At the HSE12s level, InGa4As5 in Cm shows a computed minimum direct band gap of 1.159 eV. Measurements on Ga0.8In0.2As (alloy, F-43m) find a band gap of 1.13 eV (film, 300 K, direct; epitaxial single crystal on (100) GaAs, n = 1e17-1e18 cm-3, electroreflectance).

At the TASK level, In2Po5 in C2/m shows a computed minimum direct band gap of 1.170 eV.

At the HSE06 level, the (100) surface of Ge2Si3 in C2/c (8.7 Å film, hydrogen-capped) shows a computed minimum direct band gap of 2.519 eV and a surface energy γ relative to the bulk crystal and gas-phase H2 of 0.331 J/m^2.

At the HSE06 level, the (110) surface of Cu2HgGeSe2Te2 in Fmm2 (8.9 Å film) shows a computed minimum direct band gap of 0.503 eV.

At the r²SCAN+SOC level, the (11-20) surface of GaAl4P2As3 in R3m (5.9 Å film) shows a computed minimum direct band gap of 0.680 eV.

At the PBEsol level, the (010) surface of BaSr5O6 in C2/m (11.0 Å film) shows a computed minimum direct band gap of 1.813 eV.

At the WC level, the (101) surface of NaTlO2 in I41/amd (12.8 Å film) shows a computed minimum direct band gap of 1.189 eV.

At the r2SCAN level, the (010) surface of Cd3STe2 in Imm2 (13.3 Å film) shows a computed minimum direct band gap of 1.508 eV.

According to PBEsol, Sc2InGa2N5 in C2/m has a computed minimum direct band gap of 2.210 eV.

According to HSE06, the (100) surface of CdHgS2 in P-4m2 (6.2 Å film) has a computed minimum direct band gap of 2.087 eV.

At the HSE06 level, the (10-10) surface of In2S in P31m (11.4 Å film) shows a computed minimum direct band gap of 0.567 eV.

At the HSEsol level, the (100) surface of SrTiNiAs2 in I-4m2 (3.9 Å film) shows a computed minimum direct band gap of 1.361 eV.

At the HSE06 level, CsSrBr3 in R3c shows a computed minimum direct band gap of 5.762 eV.

According to PBEsol, a (11-20) surface slab of Rb3HCl2 (about 9 Å thick ({110} on the underlying cubic axes), with K for the outermost Rb) has a computed minimum direct band gap of 2.793 eV.

At the r²SCAN+D4 level, the (100) surface of Fr4OCl2 in I4/mmm (8.7 Å film) shows a computed minimum direct band gap of 0.407 eV.

At the PBEsol level, HgZnO2 in R-3m shows a computed minimum direct band gap of 0.670 eV.